Simulation summary

La$_3$Pt$_2$Si$_4$ (#12), neutral platinum-on-silicon antisite (next to 2 Pt and 1 Si), 27-atom cell by DFT (PBEsol) -> near-Fermi-level density of states (DOS, window half-width ≈ 0.4 eV) 0.605 states/eV per atom
NbO (#221), sulfur incorporated on the oxygen sublattice, 1 in 12 by DFT (PBEsol) -> near-Fermi-level density of states (DOS, window half-width ≈ 0.4 eV) 0.418 states/eV per atom